Compound & System & Functional & Remark & Br 3d5/2 binding energy (referenced to the Fermi level, calibrated to one measured line) [eV] \\
\hline
bare Co(0001) & Br atom (bonded to Hf, and to Co of the surface; one of 2 alike) of intact adsorbed HfBr4, coverage 1.19 per nm² & PBEsol ΔSCF on r2SCAN+rVV10 geometries & its lab check passed, but had no case like this & 68.99 \\